Crystal  Symmetry  System  Theory  Remark  Result
hafnium tantalum vanadium germanide HfTaV2Ge2  #99  Ti_{Hf}, 1 out of 4  HISS  -  mean density of states in a window of roughly ±0.4 eV centred on E_F 0.271 states/eV per atom
intermetallic SrAl  #194  -  r²SCAN  -  atomic volume 37.2 Å3/atom
uranium platinum carbide U2PtC2  #139  (110) surface, slab thickness = 7.4 Å  LDA  -  net spin moment 0.54 μB/atom
intermetallic Cr6IrRh  #200  -  revTPSS  -  calculated band gap 0.00 eV
hafnium zirconium nitride HfZr2N  #12  -  PBEsol  -  mean density of states in a window of roughly ±0.4 eV centred on E_F 0.593 states/eV per atom
HfZrSbAs  P63mc  -  r²SCAN  -  unit-cell parameter a 3.919 Å; cell parameter along the c axis 13.25 Å
InRhF6  R-3  Ir substituting for Rh, 1 in 4  r²SCAN  -  unit-cell parameter a 5.043 Å; cell parameter along the c axis 14.26 Å; doped-site bond distance d_avg, averaged over the 6 nearest neighbours 2.013 Å; change in average atomic volume 0.470 %
ordered In3Se1.5S2.5  #160  P_{S} (site 1 of 3), 1 out of 10  r²SCAN  -  unit-cell parameter a 7.918 Å; cell parameter along the c axis 19.83 Å; doped-site bond distance d_avg, averaged over the 4 nearest neighbours 2.576 Å; change in average atomic volume 0.564 %
RbCaBrI2 (010) surface  #11  slab thickness = 4.6 Å  PBEsol  -  ionisation energy 6.28 eV
Sr2Au2PAs  #187  -  MACE-MPA-0 (machine-learned potential)  without LO-TO splitting  top zone-centre optical mode 176 1/cm
ordered In0.75Ga0.25Se  #187  S_{Se} (site 1 of 4), 1 out of 24  rVV10  -  energy of substitution -0.19 eV
calcium platinum palladium phosphide Ca2Pt2Pd2P3  #119  (100) surface, slab thickness = 8.2 Å  r²SCAN  -  mean density of states in a window of roughly ±0.2 eV centred on E_F 0.467 states/eV per atom
beta-FeSi2  -  Cl_{Fe} (site 2 of 2), 1 out of 16  PBEsol+U  doubtful: the moment doesn't fit the electron count, so bands are partly filled on this k-mesh  cell spin magnetic moment 16.63 Bohr magnetons; highest spin moment of any atom 1.991 Bohr magnetons
Ba2InO3Cl  P4/nmm  (100) surface, 10.5 Å film  HISS  -  calculated band gap 3.46 eV
zirconium titanium nickel silicide ZrTi2NiSi4  #6  -  PBEsol  doubtful: the average over energy may be far from the value at the Fermi level itself, and can even change the other way  mean density of states in a window of roughly ±0.4 eV centred on E_F 0.589 states/eV per atom
NbGeAs  P4/nmm  neutral Ge interstitial, 24-atom cell  PBEsol+DMFT  -  largest lasting magnetic moment of any d shell in the paramagnetic regime 0.039 Bohr magnetons; maximum equal-time d-shell moment 1.720 Bohr magnetons